DFT results

TlSr2Cl5 (P21/c) was studied in r2SCAN+rVV10, where its volume per atom equals 27 Å^3/atom.
Cs5AsS4F2 (Amm2, #38) was studied in HSEsol, where its volume per atom equals 35 Å^3/atom.
PtTiS4 (P2/m, #10) was studied in r2SCAN+rVV10, where its volume per atom equals 19 Å^3/atom.
LaPaO4 (I41/a, #88) was studied in HSE06, where its volume per atom equals 14 Å^3/atom.